1. monoclinic Ge1 Hf3 Si5 [#5]: r2SCAN meta-GGA mean distance between the hafnium site and the 10 closest atoms 2.807 Å